Q: What does WC give for NaCl-type strontium monotelluride (under an applied pressure of 1 GPa)?
A: The me* is 0.32 mₑ.

Q: What does optB86b-vdW give for rock-salt strontium monoselenide (+0.75% uniaxial deformation along [001]) (remark: doubtful)?
A: The me* is 0.39 mₑ.